Within HISS, AlTaK₂O₆ [Fm-3m] (uniaxial strain ∥ [001]: -4.5%, transverse dimensions constant) is found to have an electronic DOS in a window of about ±0.2 eV centered on the Fermi energy of 0.420 states/eV per atom, a strain-induced change in total energy of 27.18 meV per atom and an applied uniaxial stress (σ > 0 for tension) of -18.32 GPa.